We ran rev-vdW-DF2 on a (110) slab of HfSi (Pnma, orthorhombic) (outer planes as cut: Hf/Hf/Si/Si at depths of 0.0/0.5/0.9/1.2 Å, axes: 6.9 × 3.8 × 5.2 Å) (remark: not checked against measurements) and found that its work function Φ is 3.52 eV.
We ran r2SCAN+rVV10//rev-vdW-DF2 on the splitting of CHOH* into CH* and OH* on the RuAl(100) surface with aluminum as the outermost layer (remark: not checked against measurements) and found that its reaction energy for separately adsorbed reactants and products is -1.32 eV.